First-principles data

Calculations on an In atom (bonded to 5 O; 2.94 Å from the defect) at interstitial H (charge +1; as a hydroxyl; nearest metals Zn at 2.2 Å, Zn at 2.4 Å, Zn at 2.7 Å, In at 2.7 Å and In at 2.9 Å) in amorphous form of InGaZnO4 with LAK on r2SCAN geometries (remark: such values missed their lab check, which had only other elements; a learned potential made the glass; the sign means little, as η is near 1) yield a quadrupole coupling C_Q of ¹¹⁵In of 217 MHz.